At the optB88-vdW//r²SCAN+rVV10 level, ethanol adsorbed on clean C54-TiSi₂(001) (1.57 nm² surface unit cell) (remark: not checked against measurements; the slab has a lower form) shows a molecular ΔE_ads (negative for binding) of -1.20 eV.
According to rev-vdW-DF2//PBE0-D3(BJ), the gas-phase reaction Zr(CH3O)(MeCp)2(CH3) → Zr(MeCp)2(CH3) + CH3O (remark: not checked against measurements) has an enthalpy of reaction at 298 K of 420.9 kJ/mol.
At the PBE0-D3(BJ)//ωB97X-D3(BJ) level, the gas-phase EI fragmentation pathway Mo(CO)₃ + e⁻ → [Mo(CO)₂]⁺ + CO + 2e⁻ (remark: not checked against measurements) shows an Eth (thermochemical, 0 K) of 9.77 eV.
According to PBEsol on HSE06 geometries, the complex formed by a zinc substitutional and copper at an interstitial site (Zn_Si–Cuᵢ) in Si (charge 0, spin 1/2, about Cs symmetry, nucleus: Zn with 4 Si at 2.27 to 2.55 Å and 1 Cu at 2.32 Å, part of the defect, 2.55 Å from the atom with the most spin) (remark: the sign means little, as η is near 1) has a quadrupole coupling constant of ⁶⁷Zn of -32.2 MHz.